DFT results

compound & space group & system & functional & remark & ⁶⁹Ga isotropic hyperfine coupling [MHz] & axial hyperfine coupling constant b of ⁶⁹Ga (with A∥ = a + 2b) [MHz] \\
\hline
wurtzite gallium mononitride & P63mc, #186 & Be–Be complex (BeGa–BeGa), charge -1, spin 1/2, about Cs symmetry, nucleus: Ga with 4 N at 1.93 to 1.96 Å, 1.94 Å from the atom with the most spin, mean of 2 alike & DD-PBE0 on HSE06 geometries & the isotropic part lacks core polarization & -103 & 1.36 \\
β-gallium sesquioxide & - & Sr-for-Ga substitution (SrGa), charge 0, spin 1/2, on the Ga site with 6 O at a mean 2.00 Å, about C1 symmetry, nucleus: Ga with 4 O at 1.82 to 1.86 Å, 2.92 Å from the atom with the most spin & r2SCAN on HSE06 geometries & a lower, rearranged state exists; the isotropic part lacks core polarization; in a test radical the isotropic part was over 25% off the all-electron value & -38.5 & -0.81 \\